The (110) face of MgPtAs [F-43m] (6.4 Å film) was studied in DFT (LDA) (remark: doubtful), where its electronic density of states near the Fermi level (within about 0.2 eV) equals 0.452 states/eV per atom.

Within MGGAC, Ba3Er2O5Cl2 [I4/mmm] is found to have a maximum spin magnetic moment on a single atom of 2.963 μ_B.

A sodium-for-zinc substitution in kesterite copper zinc tin sulfide (1 in 4) was studied in hybrid DFT (HSE06) (remark: doubtful: it includes the strain energy of another functional's geometry), where its substitution energy E_sub equals 0.98 eV.

Within TM, a film with its surfaces parallel to the (001) planes of Ba3Au2Ge4 (about 9 Å thick (on the ordered crystal's own axes)) is found to have an electronic density of states near the Fermi level (within about 0.2 eV) of 0.697 states/eV per atom.

Within MVS, Ba2PtPdGa6 [R-3m] is found to have an electronic density of states near the Fermi level (within about 0.4 eV) of 0.239 states/eV per atom.

NiAu5Cu6 [Cmmm] was studied in EAM (force field), where its lowest zone-center optical phonon frequency (negative if imaginary) equals 68.59 cm^-1.

Within DFT-PBEsol, the (010) face of Li5ReN4 [Pmmn] (6.7 Å film) is found to have an electron affinity χ of 1.55 eV.

A 2D sheet of YHBrI [R3m] (1 layer) was studied in r²SCAN+D3(BJ), where its cleavage energy E_cl equals 0.23 J/m^2.